Q: What does PBE0-D3(BJ)/SMD//B3LYP-D4 with no outer waters give for the aqueous conversion of [TaOF2(OH)2(H2O)]⁻ (distorted octahedral, singlet) to [TaOF2(OH)2]⁻ (square pyramidal, singlet) (balanced by liquid water) (remark: not checked against measurements)?
A: The ΔG⦵ at 25 °C is 2.2 kJ/mol.

Q: What does ωB97M-V/SMD//B3LYP-D4 with no outer waters give for the aqueous conversion of [Ce(C2O4)(OH)(H2O)5]⁺ (square antiprismatic, singlet, ligand bound by 2 carboxyl O) to [Ce(C2O4)(OH)(H2O)4]⁺ (pentagonal bipyramidal, singlet, ligand bound by 2 carboxyl O) (balanced by liquid water; ligand, in any protonation state: oxalate) (remark: not checked against measurements)?
A: The ΔG⦵ at 25 °C is -4.1 kJ/mol.

Q: What does LC-ωPBE-D3(BJ)/SMD//B3LYP-D4 with no outer waters give for the aqueous conversion of [WO(C2O4)3]²⁻ (pentagonal bipyramidal, singlet, ligand bound by 6 carboxyl O) to [WO(C2HO4)(C2O4)2(OH)]²⁻ (pentagonal bipyramidal, singlet, ligand bound by 5 carboxyl O, protonated at carboxyl O) (balanced by liquid water; ligand, in any protonation state: oxalate) (remark: not checked against measurements)?
A: The ΔG⦵ at 25 °C is 28.1 kJ/mol.

Task: estimate the PBE0-D3(BJ)/SMD//B3LYP-D4 with no outer waters result for the aqueous conversion of [Sn(HPO4)(OH)3(H2O)2]⁻ (octahedral, singlet, ligand bound by 1 phosphoryl O, protonated at phosphoryl O) to [Sn(H2PO4)(OH)4(H2O)]⁻ (octahedral, singlet, ligand bound by 1 phosphoryl O, protonated at phosphoryl O ×2) (balanced by liquid water; ligand, in any protonation state: phosphate) (remark: not checked against measurements).
Answer: ΔG⦵ at 25 °C -0.4 kJ/mol

Task: estimate the LC-ωPBE-D3(BJ)/SMD//B3LYP-D4 with no outer waters result for the aqueous conversion of [Ru(C4H3O6)(OH)(H2O)2] (octahedral, triplet, ligand bound by 1 alcohol O and 2 carboxyl O, protonated at alcohol O) to [Ru(C4H4O6)(OH)2(H2O)2] (octahedral, singlet, ligand bound by 1 alcohol O and 1 carboxyl O, protonated at alcohol O and carboxyl O) (balanced by liquid water; ligand, in any protonation state: L-tartrate) (remark: not checked against measurements).
Answer: ΔG⦵ at 25 °C 34.9 kJ/mol

Q: What does LC-ωPBE-D3(BJ)/SMD//B3LYP-D4 with no outer waters give for the aqueous conversion of [Hg(C2H7NO)2]²⁺ (roughly seesaw, singlet, ligand bound by 2 alcohol OH and 2 amine N, protonated at coordinated alcohol O ×2) to [Hg(C2H7NO)2(H2O)]²⁺ (seesaw, singlet, ligand bound by 1 alcohol OH and 2 amine N, protonated at alcohol O and coordinated alcohol O) (balanced by liquid water; ligand, in any protonation state: ethanolamine) (remark: not checked against measurements)?
A: The ΔG⦵ at 25 °C is 17.6 kJ/mol.

Q: What does ωB97M-V/SMD//B3LYP-D4 with no outer waters give for the aqueous conversion of [Hf(C4H2O4)(OH)2(H2O)5] (dodecahedral, singlet, ligand bound by 1 carboxyl O) to [Hf(C4H2O4)(OH)2(H2O)3] (capped trigonal prismatic, singlet, ligand bound by 2 carboxyl O) (balanced by liquid water; ligand, in any protonation state: maleate) (remark: not checked against measurements)?
A: The ΔG⦵ at 25 °C is -14.9 kJ/mol.

Task: estimate the PBE0-D3(BJ)/SMD//B3LYP-D4 with no outer waters result for the aqueous conversion of [Hf(C3H6NO3)(OH)3(H2O)] (distorted octahedral, singlet, ligand bound by 1 alcohol O and 1 carboxyl O, protonated at amine N) to [Hf(C3H5NO3)(OH)2(H2O)2] (capped octahedral, singlet, ligand bound by 1 alcohol O, 1 amine N and 1 carboxyl O) (balanced by liquid water; ligand, in any protonation state: L-serinate) (remark: not checked against measurements).
Answer: ΔG⦵ at 25 °C -1.2 kJ/mol

Task: estimate the PBE0-D3(BJ)/SMD//B3LYP-D4 with no outer waters result for the aqueous conversion of [Ce(C2H3O2)3(H2O)4] (distorted tricapped trigonal prismatic, doublet, ligand bound by 5 carboxyl O) to [Ce(C2H3O2)3(H2O)5] (capped square antiprismatic, doublet, ligand bound by 4 carboxyl O) (balanced by liquid water; ligand, in any protonation state: acetate) (remark: not checked against measurements).
Answer: ΔG⦵ at 25 °C 8.8 kJ/mol

Task: estimate the PBE0-D3(BJ)/SMD//B3LYP-D4 with no outer waters result for the aqueous conversion of [Sn(NH2OH)(OH)(H2O)2]⁺ (distorted seesaw, singlet, ligand bound by 1 O on N, protonated at amine N) to [Sn(NH2OH)(OH)(H2O)2]⁺ (seesaw, singlet, ligand bound by 1 amine N, protonated at O on N) (ligand, in any protonation state: hydroxylamine) (remark: not checked against measurements).
Answer: ΔG⦵ at 25 °C 1.5 kJ/mol

Task: estimate the r²SCAN-D4/SMD//B3LYP-D4 with no outer waters result for the aqueous conversion of [Mn(C3H2O4)2(H2O)2]²⁻ (octahedral, sextet, ligand bound by 4 carboxyl O) to [Mn(C3H2O4)2]²⁻ (tetrahedral, sextet, ligand bound by 4 carboxyl O) (balanced by liquid water; ligand, in any protonation state: malonate) (remark: not checked against measurements).
Answer: ΔG⦵ at 25 °C 14.7 kJ/mol

Q: What does r²SCAN-D4/SMD//B3LYP-D4 with no outer waters give for the aqueous conversion of [Sc(H3SiO4)2(H2O)4]⁺ (octahedral, singlet, ligand bound by 2 O, protonated at O ×6) to [Sc(H3SiO4)2(H2O)5]⁺ (pentagonal bipyramidal, singlet, ligand bound by 2 O, protonated at O ×6) (balanced by liquid water; ligand, in any protonation state: silicate) (remark: not checked against measurements)?
A: The ΔG⦵ at 25 °C is 14.1 kJ/mol.

Q: What does LC-ωPBE-D3(BJ)/SMD//B3LYP-D4 with no outer waters give for the aqueous conversion of [Zn(H2PO4)3(H2O)3]⁻ (octahedral, singlet, ligand bound by 2 phosphoryl O and 1 phosphoryl OH, protonated at coordinated phosphoryl O and phosphoryl O ×5) to [Zn(H2PO4)3(H2O)2]⁻ (trigonal bipyramidal, singlet, ligand bound by 3 phosphoryl O, protonated at phosphoryl O ×6) (balanced by liquid water; ligand, in any protonation state: phosphate) (remark: not checked against measurements)?
A: The ΔG⦵ at 25 °C is 1.0 kJ/mol.

Task: estimate the PBE0-D3(BJ)/SMD//B3LYP-D4 with no outer waters result for the aqueous conversion of [Y(C3H3O4)(H2O)7]²⁺ (square antiprismatic, singlet, ligand bound by 1 carboxyl O, protonated at carboxyl O) to [Y(C3H3O4)(H2O)6]²⁺ (capped octahedral, singlet, ligand bound by 1 carboxyl O, protonated at carboxyl O) (balanced by liquid water; ligand, in any protonation state: malonate) (remark: not checked against measurements).
Answer: ΔG⦵ at 25 °C 4.8 kJ/mol

Task: estimate the r²SCAN-D4/SMD//B3LYP-D4 with no outer waters result for the aqueous conversion of [Mn(H2PO4)(OH)(H2O)4]⁺ (octahedral, quintet, ligand bound by 1 phosphoryl O, protonated at phosphoryl O ×2) to [Mn(HPO4)(H2O)4]⁺ (octahedral, quintet, ligand bound by 2 phosphoryl O, protonated at phosphoryl O) (balanced by liquid water; ligand, in any protonation state: phosphate) (remark: not checked against measurements).
Answer: ΔG⦵ at 25 °C 8.3 kJ/mol

Task: estimate the r²SCAN-D4/SMD//B3LYP-D4 with no outer waters result for the aqueous conversion of [Ti(C6H13NO3)(OH)2] (distorted octahedral, singlet, ligand bound by 2 alcohol O, 1 alcohol OH and 1 amine N, protonated at coordinated alcohol O) to [Ti(C6H12NO3)(OH)] (trigonal bipyramidal, singlet, ligand bound by 3 alcohol O and 1 amine N) (balanced by liquid water; ligand, in any protonation state: triethanolamine) (remark: not checked against measurements).
Answer: ΔG⦵ at 25 °C -16.9 kJ/mol